gaseous RhCp(CO)(thf) (thf: tetrahydrofuran) was studied in PBE0-D3(BJ), where its dipole moment equals 4.35 D, its HOMO energy equals -4.70 eV, its calculated HOMO-LUMO gap equals 3.92 eV, its zero-point energy equals 554.8 kJ/mol, its standard entropy at 298 K equals 494 J/(mol K) and its harmonic wavenumber of the strongest infrared band equals 2034 cm-1.

the Ti + Pb system (two neutral atoms in free space) (lowest electronic state found, positive if the Pb end is positive) was studied in scalar-relativistic r2SCAN, where its dipole moment (2.2 Å apart) equals -3.36 D and its dipole moment (2.4 Å apart) equals -1.86 D.

Within scalar-relativistic r2SCAN, an isolated pair of neutral Cd and Ba atoms (lowest electronic state found, positive if the Ba end is positive) is found to have a dipole moment (2.4 Å apart) of 7.79 D, a dipole moment (2.6 Å apart) of 1.74 D, a dipole moment (2.8 Å apart) of 1.80 D, a dipole moment (3 Å apart) of 2.01 D, a dipole moment (3.25 Å apart) of 2.31 D and a dipole moment (3.5 Å apart) of 0.70 D.

Within PBE0-D3(BJ), gaseous WF5I is found to have a dipole moment of 1.68 D, a HOMO energy of -8.80 eV, a calculated HOMO-LUMO gap of 4.07 eV, a zero-point energy of 32.9 kJ/mol, a standard entropy at 298 K of 398 J/(mol K) and a harmonic wavenumber of the strongest infrared band of 702 cm-1.

gaseous Ti(C17H29)(C7H7) (C17H29 has SMILES CC(C)c1c[c-](C(C)C)c(C(C)C)c1C(C)C, C7H7 has SMILES C1=CC=C[CH-]C=C1) (from the crystal with space group P21/c, 4 formula units per primitive cell, hypothetical packing copied from the Zr analogue) was studied in rev-vdW-DF2, where its dipole moment equals 2.57 D and its mean Ti-C bond length equals 2.279 Å.

the Si + Fe system (two neutral atoms in free space) (lowest electronic state found, positive if the Fe end is positive) was studied in scalar-relativistic r2SCAN, where its dipole moment (0.5 Å apart) equals 0.55 D, its dipole moment (0.6 Å apart) equals 2.86 D, its dipole moment (0.7 Å apart) equals 1.96 D, its dipole moment (0.8 Å apart) equals 2.36 D, its dipole moment (0.9 Å apart) equals 2.44 D and its dipole moment (1 Å apart) equals 3.57 D.

Within rev-vdW-DF2, gaseous Al2(C12H18N2O2)(Me)4 (C12H18N2O2 has SMILES CC([O-])=CC(C)=NCCN=C(C)C=C(C)[O-]) (from the crystal with space group P-1, 1 formula unit per primitive cell) is found to have a dipole moment of 0.00 D, a lowest harmonic wavenumber of 9 cm-1, a mean Al-O bond length of 1.822 Å, a mean Al-N bond length of 1.953 Å and a mean Al-C bond length of 1.974 Å.

Within scalar-relativistic r2SCAN, the Ne + Rb system (two neutral atoms in free space) (lowest electronic state found, positive if the Rb end is positive) is found to have a dipole moment (1.1 Å apart) of 0.33 D, a dipole moment (1.2 Å apart) of 0.09 D, a dipole moment (1.3 Å apart) of 0.00 D, a dipole moment (1.4 Å apart) of -0.05 D, a dipole moment (1.5 Å apart) of -0.14 D and a dipole moment (1.6 Å apart) of -0.28 D.

Within ωB97M-V without VV10//ωB97X-D3(BJ), gaseous Cr(CO)4 (name: tetracarbonylchromium) is found to have a dipole moment of 3.87 D.

Within scalar-relativistic r2SCAN, the Zr + Sn system (two neutral atoms in free space) (lowest electronic state found, positive if the Sn end is positive) is found to have a dipole moment (2.2 Å apart) of -3.49 D and a dipole moment (2.4 Å apart) of -3.40 D.

gaseous ClF5 (name: chlorine pentafluoride) was studied in ωB97M-V without VV10//ωB97X-D3(BJ), where its dipole moment equals 0.59 D.

gaseous LaEt3 was studied in PBE0-D3(BJ), where its dipole moment equals 1.23 D, its HOMO energy equals -5.54 eV, its calculated HOMO-LUMO gap equals 4.75 eV, its zero-point energy equals 487.4 kJ/mol, its standard entropy at 298 K equals 466 J/(mol K) and its harmonic wavenumber of the strongest infrared band equals 2609 cm-1.

an isolated pair of neutral Co and Ta atoms (lowest electronic state found, positive if the Ta end is positive) was studied in scalar-relativistic r2SCAN, where its dipole moment (0.3 Å apart) equals -0.41 D, its dipole moment (0.35 Å apart) equals 0.62 D, its dipole moment (0.4 Å apart) equals -1.05 D, its dipole moment (0.45 Å apart) equals -0.17 D, its dipole moment (0.5 Å apart) equals -0.08 D and its dipole moment (0.6 Å apart) equals 4.42 D.

Within ωB97M-V without VV10//ωB97X-D3(BJ), gaseous ZrCl3(OSiMe3) (name: trichloro(trimethylsiloxo)zirconium) is found to have a dipole moment of 3.52 D.

gaseous AlH3(NMe3) (name: trihydrido(trimethylamine)aluminium) was studied in ωB97M-V without VV10//ωB97X-D3(BJ), where its dipole moment equals 5.27 D.

gaseous Sn(vinyl)4 was studied in PBE0-D3(BJ), where its dipole moment equals 0.07 D, its HOMO energy equals -7.48 eV, its calculated HOMO-LUMO gap equals 6.94 eV, its zero-point energy equals 439.3 kJ/mol, its standard entropy at 298 K equals 486 J/(mol K) and its harmonic wavenumber of the strongest infrared band equals 482 cm-1.

Within PBE0-D3(BJ), gaseous FeBr2 is found to have a dipole moment of 0.00 D, a HOMO energy of -8.31 eV, a calculated HOMO-LUMO gap of 4.66 eV, a zero-point energy of 4.5 kJ/mol, a standard entropy at 298 K of 311 J/(mol K) and a harmonic wavenumber of the strongest infrared band of 404 cm-1.

gaseous Ti(OOH)F3 was studied in ωB97X-D3(BJ), where its dipole moment equals 2.59 D.

gaseous TiH4 was studied in PBE0-D3(BJ), where its dipole moment equals 0.01 D, its HOMO energy equals -8.81 eV, its calculated HOMO-LUMO gap equals 5.99 eV, its zero-point energy equals 58.5 kJ/mol, its standard entropy at 298 K equals 223 J/(mol K) and its harmonic wavenumber of the strongest infrared band equals 1746 cm-1.

gaseous Nb4Cl16F4 (from the crystal with space group P-1, 1 formula unit per primitive cell) was studied in rev-vdW-DF2, where its dipole moment equals 0.00 D, its mean Nb-Cl bond length equals 2.293 Å and its mean Nb-F bond length equals 2.094 Å.

gaseous [NbMe5]2 was studied in PBE0-D3(BJ), where its dipole moment equals 0.01 D, its HOMO energy equals -7.07 eV, its calculated HOMO-LUMO gap equals 5.30 eV, its zero-point energy equals 920.4 kJ/mol, its standard entropy at 298 K equals 745 J/(mol K) and its harmonic wavenumber of the strongest infrared band equals 3098 cm-1.

Within scalar-relativistic r2SCAN, the Ti + Cd system (two neutral atoms in free space) (lowest electronic state found, positive if the Cd end is positive) is found to have a dipole moment (2.2 Å apart) of -0.74 D, a dipole moment (2.4 Å apart) of -0.70 D and a dipole moment (2.6 Å apart) of -0.72 D.

the Nb + Re system (two neutral atoms in free space) (lowest electronic state found, positive if the Re end is positive) was studied in scalar-relativistic r2SCAN, where its dipole moment (0.35 Å apart) equals -0.72 D, its dipole moment (0.4 Å apart) equals -3.84 D, its dipole moment (0.45 Å apart) equals 0.46 D, its dipole moment (0.5 Å apart) equals -1.14 D, its dipole moment (0.6 Å apart) equals -0.28 D and its dipole moment (0.7 Å apart) equals -5.16 D.

Within scalar-relativistic r2SCAN, the As + Nb system (two neutral atoms in free space) (lowest electronic state found, positive if the Nb end is positive) is found to have a dipole moment (2.2 Å apart) of 4.04 D.